First-principles data

one monolayer of Pb2SeTe in the SnS structure type, oriented with Pb,Se above and Pb,Te below, polar input structure, geometry optimized / DFT-r2SCAN (remark: not checked against measurements) / vacuum-aligned VBM (upper-side vacuum) -4.502 eV / conduction-band minimum (CBM) measured from the upper-surface vacuum level -3.099 eV
a bilayer of PtSSe (S-Pt-Se from the bottom) on ZrS2 in AbC BaC stacking, sites lettered from the bottom, anions in capitals, strained to a common lattice / HSE06 on r2SCAN+rVV10 geometries (remark: not checked against measurements) / valence band maximum with respect to the top-side vacuum level, at 0.25 of the Γ→K distance -5.991 eV / layer 1 contribution to the VBM (layers counted from the bottom) 18 % / layer 2 contribution to the VBM (layers counted from the bottom) 82 % / conduction band edge at M with respect to the vacuum level above the slab -4.539 eV / fraction of the CBM probability density in layer 1 from the bottom 99 % / fraction of the CBM probability density in layer 2 from the bottom 1 %
a bilayer of MoSSe (Se-Mo-S from the bottom) on MoSSe (S-Mo-Se from the bottom) in AbA BcB stacking, at -4% biaxial strain, sites lettered from the bottom, anions in capitals / HSE06 on r2SCAN+rVV10 geometries (remark: not checked against measurements) / valence band maximum at the K point with respect to the top-surface vacuum level -6.324 eV / layer 1 contribution to the VBM (layers counted from the bottom) 0.00 % / layer 2 contribution to the VBM (layers counted from the bottom) 100 % / CB edge position (0.56 of the way from the zone centre to K) vs. top vacuum level -4.468 eV / fraction of the CBM probability density in layer 1 from the bottom 54 % / fraction of the CBM probability density in layer 2 from the bottom 46 %
a bilayer of GaSe-type GaInTe2 (Te-Ga-In-Te from the bottom) in AbbA BccB stacking, sites lettered from the bottom, anions in capitals / HSE06 on r2SCAN+rVV10 geometries (remark: not checked against measurements) / valence band maximum with respect to the top-side vacuum level, at 0.12 of the Γ→K distance -5.527 eV / layer 1 contribution to the VBM (layers counted from the bottom) 41 % / layer 2 contribution to the VBM (layers counted from the bottom) 59 % / conduction band minimum at Γ relative to the top vacuum level -3.964 eV / fraction of the CBM probability density in layer 1 from the bottom 65 % / fraction of the CBM probability density in layer 2 from the bottom 35 %
monolayer α-In2Se3-type AlInTe3 whose planes run Te, Al, Te, In, Te from the bottom, polar form: fourfold metal down, structure: reversed, fourfold metal up, lattice of the polar form / DFT-PBEsol (remark: not checked against measurements) / vacuum-aligned VBM (upper-side vacuum) -4.695 eV / conduction-band minimum (CBM) measured from the upper-surface vacuum level -3.726 eV
a bilayer of PtSSe (S-Pt-Se from the bottom) on GaS in AbbA CaB stacking, sites lettered from the bottom, anions in capitals, strained to a common lattice / r2SCAN+rVV10 (remark: not checked against measurements) / valence band maximum with respect to the top-side vacuum level, at 0.23 of the Γ→K distance -5.463 eV / layer 1 contribution to the VBM (layers counted from the bottom) 49 % / layer 2 contribution to the VBM (layers counted from the bottom) 51 % / CB edge position (0.75 of the way from the zone centre to K) vs. top vacuum level -4.153 eV / fraction of the CBM probability density in layer 1 from the bottom 1 % / fraction of the CBM probability density in layer 2 from the bottom 99 %
MoSi2N4/MoSi2N4 bilayer at 0° twist in AbBcBbA BcCaCcB registry, -4% equibiaxial strain, bottom-up stacking notation, uppercase anions / optB86b-vdW (remark: not checked against measurements) / vacuum-aligned VBM (upper-side vacuum) -5.966 eV / conduction-band minimum (CBM) measured from the upper-surface vacuum level -3.349 eV
AbC AbC-stacked ZrSSe/ZrSe2 heterobilayer with ZrSSe on top, ordered S-Zr-Se from the bottom, stacking sequence read from the bottom up, capital letters denote anions, lattice-matched by strain / DFT (LDA) (remark: not checked against measurements; rough, as the gap is nearly or fully closed) / vacuum-aligned VBM (upper-side vacuum) -5.653 eV / conduction-band minimum (CBM) measured from the upper-surface vacuum level -5.540 eV